Q: What does mBEEF give for K2BaMnV2O8 (P-3m1)?
A: The highest spin magnetic moment among all atomic sites is 4.484 μ_B.

Task: estimate the HSE06 result for the (010) surface of MgVO3 (Cmcm) (15.2 Å thick film).
Answer: highest spin magnetic moment among all atomic sites 0.785 μ_B

Q: What does TM give for a (11-20)-oriented slab of Cs3K2AuAs2 (≈9-Å-thick layer with the outermost Au substituted by In, indices in the ordered crystal's lattice basis)?
A: The vacuum work function is 2.46 eV.

Q: What does HSE06+D3 give for Zr2N2ClI (Pmm2)?
A: The volume is 22.4 Å³ per atom.

Q: What does N12 give for the (101) surface of BaAl2Te4 (P4/nbm) (10.5 Å thick film) (remark: doubtful: the cells may differ in a second way, such as a distortion that only some of them made, so their differences needn't come from the stated change)?
A: The electron affinity χ is 3.18 eV.

Q: What does r2SCAN+rVV10 give for the (110) surface of ordered W0.75Mo0.25N (Pmn2_1) (8.1 Å thick film)?
A: The vacuum work function is 3.95 eV.

Task: estimate the PBEsol result for Pt2ZnSi2 (C2/m).
Answer: DOS within ~0.2 eV of E_F 0.283 states/eV per atom

Q: What does r2SCAN give for ordered Al1.5Ga0.5GeO5 (Pnn2)?
A: The energy at which optical absorption first reaches 10 per micrometre is 5.874 eV, the optical reflectivity at a wavelength of 589 nm is 7.104 %, the real refractive index (589 nm) is 1.727, the absorption index k at 589 nm is 0.000, the real refractive index (193 nm) is 1.999 and the absorption index k at 193 nm is 0.241.

Q: What does MS0 give for the (11-20) surface of KTlAu2Te2 (P-3m1) (11.6 Å film) (remark: doubtful: it includes the strain energy of another functional's geometry)?
A: The E_surf is 0.28 J m-2.

Task: estimate the AM05 result for Li3BiO4 (I-43m).
Answer: conduction-band effective mass 0.45 m0

Task: estimate the rMS-RPBEl result for La2PdAs (Cmcm) (remark: doubtful: it includes the strain energy of another functional's geometry).
Answer: formation energy from the elements -1.17 eV/atom

Task: estimate the PBEsol result for a neutral F interstitial in NaBiF6 (R-3) (cell size N_atoms = 32) (remark: doubtful: it relaxed to a cell whose proportions differ from the given one's by over 8%).
Answer: total spin moment m_s of the cell 1 μ_B and highest spin magnetic moment among all atomic sites 0.468 μ_B

Q: What does EAM (force field) give for Pt9Ag2Au4 (P-1)?
A: The polycrystalline shear wave velocity is 1.480 km s⁻¹ and the Debye temperature derived from elastic moduli is 199.6 K.

Task: estimate the HSEsol result for the (100) surface of Ir2Si (Pnma) (5.3 Å thick film).
Answer: vacuum work function 5.30 eV

Task: estimate the PBEsol result for a Co-for-Bi substitution (site 2 of 2) in rhombohedral BaBiO3 (R-3) (substituted fraction x = 1/6) (remark: doubtful).
Answer: ΔE_sub 1.29 eV

Task: estimate the PBEsol result for the (11-20) surface of CoNi3 (R-3m) (7.3 Å thick film).
Answer: vacuum work function 4.54 eV

Q: What does v2-sregTM give for NaRhF6 (Fm-3m)?
A: The spin polarization near E_F is -98.82 % and the highest spin magnetic moment among all atomic sites is 1.166 μ_B.

Q: What does HSE06+D3 give for ScBiSb2Se6 (Cm)?
A: The calculated E_gap is 1.20 eV.

Task: estimate the HSE06+D3(BJ) result for Zr2TaS5Te (Cm).
Answer: volume 21.5 Å³ per atom

Q: What does PET-MAD-S 1.6 (machine-learned potential) give for HfTaNb (I4mm)?
A: The volume is 19.5 Å³ per atom.

Task: estimate the SCAN+rVV10 result for Ca4LaB3O10 (Cm).
Answer: calculated largest gap near E_F 4.761 eV and calculated HOMO-LUMO energy gap ΔE_HL 4.761 eV

Q: What does PBEsol give for the (110) surface of Sc2RuBi (P4/mmm) (9.2 Å thick film) (remark: doubtful)?
A: The DOS within ~0.2 eV of E_F is 0.784 states/eV per atom.

Task: estimate the LDA result for Mo3VTe8 (P-6m2) (remark: doubtful: the moment doesn't fit the electron count, so bands are partly filled on this k-mesh).
Answer: highest spin magnetic moment among all atomic sites 1.177 μ_B

Q: What does r2SCAN give for the (100) surface of LuPtAl (Pnma) (10.0 Å thick film)?
A: The vacuum work function is 2.98 eV.